Calculated properties

Crystal	Symmetry	Case	Functional	Result
AgAuTe	C2/m	-	DFT (PBEsol)	smallest interatomic separation 2.632 Å
MgIr$_4$NiGa$_2$	P4/mmm	neutral Ir vacancy, 32-atom supercell	DFT (r2SCAN)	mean density of states in a window of roughly ±0.4 eV centred on E$_F$ 0.435 states/eV per atom; spin polarization around the Fermi energy -11.00 %; net spin magnetisation per cell 6.816 Bohr magnetons; largest atomic spin magnetic moment 1.029 Bohr magnetons